DFT results

When ZnCu5Ni (space group No. 8) is calculated with DFT (r2SCAN), the CIELAB lightness L* is 85, the a* value is 0.00, the yellowness (b*) is 4 and the CIELAB chroma C* is 4.
When Ni4Sc5Ge6 (space group No. 71) is calculated with DFT (r2SCAN), the CIELAB lightness L* is 76, the a* value is 1, the yellowness (b*) is 2 and the CIELAB chroma C* is 3.
When NdTe2 (space group No. 129) is calculated with r2SCAN+rVV10, the CIELAB lightness L* is 59, the a* value is 4, the yellowness (b*) is -13 and the CIELAB chroma C* is 14.
We ran DFT (r2SCAN) on AuNi2Sc3 (space group No. 123) and found that its CIELAB lightness L* is 65, its a* value is 4, its yellowness (b*) is -2 and its CIELAB chroma C* is 5.
We ran DFT (r2SCAN) on V4GeSiN2 (space group No. 187) and found that its CIELAB lightness L* is 77, its a* value is 2, its yellowness (b*) is 6 and its CIELAB chroma C* is 6.
When In5Ir2Ca (space group No. 71) is calculated with DFT (r2SCAN), the CIELAB lightness L* is 79, the a* value is -1, the yellowness (b*) is 7 and the CIELAB chroma C* is 7.
When La4CuAl3 (space group P4/mmm) is calculated with DFT (r2SCAN), the CIELAB lightness L* is 83, the a* value is 0.00, the yellowness (b*) is -1 and the CIELAB chroma C* is 1.
When BePt2Lu (space group No. 63) is calculated with DFT (r2SCAN), the CIELAB lightness L* is 78, the a* value is 3, the yellowness (b*) is 1 and the CIELAB chroma C* is 4.
We ran DFT (r2SCAN) on Al4ZnLa5 (space group No. 123) and found that its CIELAB lightness L* is 81, its a* value is 0.00, its yellowness (b*) is -8 and its CIELAB chroma C* is 8.
We ran DFT (r2SCAN) on CuGdSi (space group No. 194) and found that its CIELAB lightness L* is 70, its a* value is 13, its yellowness (b*) is 11 and its CIELAB chroma C* is 17.
We ran DFT (r2SCAN) on Zn5Pt4Rh (space group No. 123) and found that its CIELAB lightness L* is 80, its a* value is 0.00, its yellowness (b*) is 8 and its CIELAB chroma C* is 8.
We ran DFT (r2SCAN) on IrAu5Zn6 (space group C2/m) and found that its CIELAB lightness L* is 84, its a* value is 3, its yellowness (b*) is 7 and its CIELAB chroma C* is 8.